Computed values

formula & space group & theory & bulk modulus [GPa] \\
\hline
Co2CuTa2V & #12 & HSE06 & 237 \\
In3P2Sb & #119 & PET-OMat-S (machine-learned potential) & 48 \\
BaNiCuSi & P63mc & PBEsol & 73 \\
Fe2Co2Al & R-3m & PBEsol & 199 \\
Bi3Ga4InP2 & #160 & PET-MAD-S 1.6 (machine-learned potential) & 50 \\
Ag2SiTe3 & #14 & PBEsol & 33 \\
CdNa2Te2 & #156 & PET-OMAD-S (machine-learned potential) & 23 \\
TiSi5C6 & P3m1 & PET-MAD-S 1.6 (machine-learned potential) & 200 \\
Au6PdZn & #139 & PET-MAD-S 1.6 (machine-learned potential) & 120 \\
SSc & #194 & r²SCAN & 104 \\
CN2Ta2W & #38 & PBEsol & 376 \\
YAlN2 & P3m1 & PET-OMat-S (machine-learned potential) & 129 \\
Ca3InPd4 & #229 & PBEsol & 79 \\
O6Sc2Zn3 & #160 & PBEsol & 155 \\
Mg4O7Zn3 & #139 & PBEsol & 172 \\
HfK2Li2Se4 & #12 & PBEsol & 34 \\
Ir5CuAl4 & P4/mmm & PET-OMat-S (machine-learned potential) & 223 \\
LaPt3Rh2 & #65 & PBEsol & 201 \\
As2Ga4PSb & #121 & PET-OMat-S (machine-learned potential) & 58 \\
Ca4Ag & I4/m & PBEsol & 23 \\
O6Rb2SnTe & #146 & SevenNet-l3i5 (machine-learned potential) & 49 \\
K2NaLiSSe & Pmm2 & PET-MAD-S 1.6+D3(BJ) (machine-learned potential) & 28 \\
Cu6Hg3Ir2Mg & #160 & PET-MAD-S 1.6 (machine-learned potential) & 131 \\
Pb3S2Sn2Te3 & #8 & PET-MAD-S 1.6 (machine-learned potential) & 27 \\
HfIrSn & #216 & PBEsol & 161 \\
Sr2ZrTiO6 & C2/m & SevenNet-0 (machine-learned potential) & 157 \\
Lu6AlGaN2 & Fm-3m & HSE06 & 103 \\
Al3As7Ga4 & #160 & PET-OMAD-S (machine-learned potential) & 65 \\
BC3Fe4Y4 & #107 & PBEsol & 98 \\
CdTe5Zn4 & #160 & PBEsol & 48 \\
NbPdZn2 & #123 & PET-OMat-S (machine-learned potential) & 139 \\
Al3As2B3P4 & #156 & r²SCAN & 105 \\